DFT results

HfRuI₆ (P-31m) by HLE16 (remark: doubtful) -> hole mass (harmonic mean over directions) 7.621 m_e
MgCd2Sn2Te5 (I-4m2) by AM05 (remark: doubtful: the gap is so narrow that the bands may be inverted) -> hole mass (harmonic mean over directions) 0.570 m_e
Ag2Al2STe3 (C2) by DFT (PBEsol) -> hole mass (harmonic mean over directions) 0.270 m_e, shear modulus (Hill average) 18.02 GPa, Young's modulus (Hill average) 48.60 GPa, Poisson's ratio (Hill average) 0.349, longitudinal speed of sound in a polycrystal 3.859 km/s, transverse speed of sound in a polycrystal 1.859 km/s
CsK₃AuCl₃ (Pm-3m) by r2SCAN meta-GGA (remark: doubtful) -> hole mass (harmonic mean over directions) 5.800 m_e
Cs₂Sb₂STe₃ (P1) by AK13 -> hole mass (harmonic mean over directions) 2.271 m_e
KNaIn₂Br₄ (P2/m) by DFT (PBEsol) -> hole mass (harmonic mean over directions) 0.901 m_e, shear modulus (Hill average) 7.45 GPa, Young's modulus (Hill average) 19.77 GPa, highest zone-centre vibration of the computed cell 140.5 cm⁻¹, Poisson's ratio (Hill average) 0.328, longitudinal speed of sound in a polycrystal 2.739 km/s
ordered Ba₀.₂₅Sr₀.₇₅S (Cmmm) by DFT (PBEsol) -> hole mass (harmonic mean over directions) 0.515 m_e, shear modulus (Hill average) 31.73 GPa, Young's modulus (Hill average) 78.89 GPa, Poisson's ratio (Hill average) 0.243, longitudinal speed of sound in a polycrystal 4.877 km/s
Li₃NbSeTe₃ (R3m) by r2SCAN meta-GGA -> hole mass (harmonic mean over directions) 0.400 m_e
Mg₂AgAlS₄ (I-42m) by DFT-LDA -> hole mass (harmonic mean over directions) 1.662 m_e
Sr₂MgBN₃ (P4/mmm) by r2SCAN meta-GGA -> hole mass (harmonic mean over directions) 0.891 m_e
ScInN2 (P3m1) by MS-B86bl (remark: doubtful) -> hole mass (harmonic mean over directions) 0.502 m_e
Cs₂Na₂OIBr (I4mm) by HSE06 hybrid DFT (remark: doubtful) -> hole mass (harmonic mean over directions) 2.622 m_e
K₂InGaH₄ (Amm2) by SG4 (remark: doubtful) -> hole mass (harmonic mean over directions) 0.163 m_e
SrMgZn₂H₄F₄ (Cmmm) by r2SCAN meta-GGA -> hole mass (harmonic mean over directions) 1.683 m_e, highest zone-centre vibration of the computed cell 1812 cm⁻¹
Cu₂TiSe₃ (C2/m) by r2SCAN meta-GGA -> hole mass (harmonic mean over directions) 0.576 m_e
half-Heusler NbFeBi (F-43m) by DFT (PBEsol) -> hole mass (harmonic mean over directions) 0.947 m_e, shear modulus (Hill average) 62.09 GPa, Young's modulus (Hill average) 165.4 GPa, elastic constant C11 300.5 GPa, elastic constant C12 95.25 GPa
Ca₂PbBr₆ (C2/m) by r2SCAN+D3(BJ) (remark: doubtful) -> hole mass (harmonic mean over directions) 1.503 m_e
Pb₃Ge₂Se₂Te₃ (R3m) by r2SCAN meta-GGA (remark: doubtful) -> hole mass (harmonic mean over directions) 0.184 m_e
KSbTe₂ (C2/c) by r2SCAN meta-GGA (remark: doubtful) -> hole mass (harmonic mean over directions) 1.471 m_e
Cs₄Au₄Se₂TeS (Imm2) by DFT (PBEsol) -> hole mass (harmonic mean over directions) 0.701 m_e
La₂PbSnO₆ (R-3) by r2SCAN meta-GGA -> hole mass (harmonic mean over directions) 1.688 m_e
Mn2GeS4 (I-42m) by DFT (PBEsol) (remark: doubtful) -> hole mass (harmonic mean over directions) 1.650 m_e
BaGe₂Te₃ (P-3m1) by MS-B86bl -> hole mass (harmonic mean over directions) 0.292 m_e
Sr2MgTe3 (P-3m1) by DFT (PBEsol) -> hole mass (harmonic mean over directions) 0.308 m_e, shear modulus (Hill average) 21.55 GPa, Young's modulus (Hill average) 54.74 GPa, elastic constant C11 64.02 GPa, elastic constant C12 25.63 GPa